First-principles data

| compound | space group | case | functional | result |
|---|---|---|---|---|
| triclinic ordered Sr0.5Ca0.5Sn2O5 | P1, #1 | - | rigid-ion Morse (force field) | shear modulus (Hill average) 58.05 GPa; Young's modulus (Hill average) 152.7 GPa; Poisson's ratio (Hill average) 0.315; longitudinal speed of sound in a polycrystal 6.041 km/s; transverse speed of sound in a polycrystal 3.140 km/s; elastic Debye temperature 440.0 K |
| orthorhombic NaSbO3 | Cmcm, #63 | under uniaxial strain of +2% in the [010] direction, other dimensions fixed | r²SCAN | energy relative to the unstrained cell 4.467 meV/atom; uniaxial stress, positive in tension 6.258 GPa |
| monoclinic ordered CrGaSe0.5S2.5 | Cm, #8 | collinear AFM, moments changing sign from one (001) plane to the next | LDA | largest spin moment on one atom 2.724 μB; energy relative to the ferromagnetic start 1.44 meV per Cr atom |
| tetragonal FeMnYGe2 | I-4m2, #119 | (001) plane strained biaxially by +0.75% | r²SCAN | net magnetic moment 1.20 μB/atom |